Task: estimate the rev-vdW-DF2 result for S_O in GeCu2O4 (C2/c) (site fraction 1/16) (remark: doubtful).
Answer: M_tot per cell 0.111 μ_B and largest local spin magnetic moment μ_spin 0.536 μ_B